Computed values

Compound; Symmetry; Case; Functional; Remark; Average electron effective mass [m₀]
MgMn2O8; P-3m1, No. 164; freestanding sheet, 1-layer-thick film; HSE06+D3; doubtful; 4.88
Sb6SSe3Te5; Cm; -; HISS; -; 0.18
HfZr2S3Se3; Cm; sheet, 1 layer; rev-vdW-DF2; doubtful; 0.41
BeCdSe2; Pmn21; -; HISS; -; 0.20